Relaxed structures from a DFT study of these cases:
- cleavage on the (10-10) plane of Re (P63/mmc)
- the (10-10) surface of Re (P63/mmc); cut between atomic planes 1.59 Å apart

They can include metastable forms, forms that only their symmetry keeps from distorting, and reference structures, such as a clean host or a free molecule. Many lattices were held, and may come from another functional. Learned potentials proposed many of the starting structures, and made any amorphous part.

A slab (14 Re atoms), relaxed in r2SCAN with the first 4 atoms held:
14
Lattice="2.7564 0 0 0 4.4617 0 0 0 27.6" pbc="T T F"
Re 1.378 1.115 11.82
Re 1.378 3.346 13.411
Re 0 1.115 14.207
Re 0 3.346 15.799
Re 0.001 3.348 6.384
Re 1.378 1.118 7.044
Re 1.376 3.345 8.639
Re 0 1.118 9.415
Re 2.756 3.342 11.033
Re 1.378 1.119 16.585
Re 1.379 3.342 18.204
Re 2.754 1.115 18.98
Re 0 3.343 20.575
Re 1.379 1.113 21.234
